Computed values

At the DFT-PBEsol level, Na₂SrGeS₄ in I-42m, No. 121 shows a formation energy of -1.2 eV/atom.

At the DFT-PBE level, MnP-type nickel monosilicide (001) (thickness t = 5.6 Å) shows a density of states within about 0.2 eV of the Fermi level of 0.618 states/eV per atom.

At the DFT-PBEsol level, Sc5GaN6 in P-62m shows a formation energy of -1.6 eV/atom.

At the MACE-MPA-0 (machine-learned potential) level, Si₇C in P-43m, No. 215 shows a formation energy of 0.2 eV/atom.